Q: What does DFT-LDA give for MoSn2 [P6_222, hexagonal]?
A: The volume is 18.7 Å³ per atom.

Task: estimate the SevenNet-0 (machine-learned potential) result for Pb4S3Se [I4/mmm].
Answer: formation energy -0.55 eV per atom

Q: What does DFT (PBE) give for AsAlNP [R3m] (remark: without LO-TO splitting)?
A: The highest zone-center phonon frequency is 638 cm⁻¹.

Q: What does MACE-MPA-0 (machine-learned potential) give for VAlO3 [R32, rhombohedral]?
A: The shear modulus (Hill average) is 82.00 GPa, the Young's modulus (Hill average) is 217.7 GPa, the elastic constant C11 is 341.0 GPa, the elastic constant C12 is 181.7 GPa, the elastic constant C13 is 139.8 GPa and the elastic constant C33 is 297.5 GPa.

Task: estimate the HSE06@PBE result for LuIn2GaO6 [R3].
Answer: calculated smallest direct gap 3.659 eV

Task: estimate the SevenNet-0 (machine-learned potential) result for SrRu2As2 [I4/mmm, tetragonal] (uniaxially strained by -3% along [100]) (remark: without LO-TO splitting).
Answer: highest zone-center phonon frequency 220 cm⁻¹

Q: What does PBE0@PBE give for rock-salt ZnO [Fm-3m] (+2% uniaxial strain along [110], other dimensions held)?
A: The calculated band gap is 3.26 eV.
When unstrained ZnO (hexagonal) is measured, the band gap is 3.3 eV (4 K, direct).

Q: What does rev-vdW-DF2 give for GeBiSbS4 [Cm, monoclinic] (remark: doubtful: the gap is so narrow that the bands may be inverted)?
A: The hole mass (harmonic mean over directions) is 0.577 m_e.

Q: What does DFT (PBEsol) give for Ni2Cu3 [C2/m, monoclinic] (-3% biaxial strain parallel to (001))?
A: The energy relative to the unstrained cell is 18.43 meV/atom and the mean in-plane stress, positive in tension is -9.111 GPa.

Task: estimate the HSE06@PBE result for HfCl4 [P2/c] (-3% uniaxial strain along [001], other dimensions held).
Answer: calculated band gap 5.42 eV

Task: estimate the DFT (PBEsol) result for β-silicon nitride (uniaxially strained by +0.75% along [0001]).
Answer: mean electron effective mass 0.49 electron masses
In the lab, Si3N4 (amorphous) shows an electron mass of 0.5 m_e (film, approximate value).

Task: estimate the BLYP result for La2AlGaO6 [R-3].
Answer: calculated smallest direct gap 4.467 eV

Q: What does PET-OMat-S (machine-learned potential) give for ZrPdSi2 [Pmc21] (remark: without LO-TO splitting)?
A: The highest zone-center phonon frequency is 417 cm⁻¹.

Q: What does PBE+D2 give for AlIn3N2As2 [Pm, monoclinic]?
A: The density of states within about 0.2 eV of the Fermi level is 0.120 states/eV per atom.

Task: estimate the Tersoff (force field) result for SiGe [Pmma, orthorhombic] (uniaxially strained by -2.4% along [001]).
Answer: energy relative to the unstrained cell 4.005 meV/atom and uniaxial stress, positive in tension -2.474 GPa

Task: estimate the DFT-LDA result for VNbSe4 [P-6m2, hexagonal].
Answer: net magnetic moment 0.11 μB per atom

Q: What does GW (G₀W₀@PBE) give for BaMgS2 [R-3m, rhombohedral]?
A: The calculated band gap is 3.08 eV.

Task: estimate the PBE+U result for lithium oxide [Pn-3m, cubic].
Answer: lowest optical phonon at the zone centre (negative if imaginary) -27.31 cm⁻¹

Task: estimate the DFT (PBEsol) result for ScInN2 [R-3m, rhombohedral] (+1% biaxial strain parallel to (11-20)) (remark: without LO-TO splitting).
Answer: highest zone-center phonon frequency 571 cm⁻¹

Task: estimate the r2SCAN+D3(BJ) result for Mo2S3Se [Imm2, orthorhombic].
Answer: lattice constant a 3.201 Å, lattice constant b 25.05 Å, lattice constant c 5.542 Å, density 5.485 g/cm³ and mean distance to the nearest neighbour 2.420 Å

Task: estimate the DFT (PBEsol) result for Li2CoCl4 [Cmmm, orthorhombic] (uniaxially strained by +1% along [010]).
Answer: longest distance from Co to its first shell of neighbours 2.420 Å and mean transverse strain -1.381 %

Q: What does MACE-MPA-0+D3(BJ) (machine-learned potential) give for Ga4AsSb3 [R3m, rhombohedral] (+4.5% biaxial strain parallel to (0001))?
A: The energy relative to the unstrained cell is 37.13 meV/atom and the mean in-plane stress, positive in tension is 4.541 GPa.

Task: estimate the MS2 result for PtNi3Ga4 [R3, rhombohedral].
Answer: calculated band gap 0.00 eV

Q: What does LDA (VWN) give for ZrHf3Si4 [Pm]?
A: The density of states within about 0.2 eV of the Fermi level is 0.236 states/eV per atom.